{"compound": "YBa2AsO6", "space_group": "Fm-3m, No. 225", "method": "PET-OMat-S (machine-learned potential)", "remark": "without LO-TO splitting", "highest Γ-point phonon frequency [1/cm]": 693}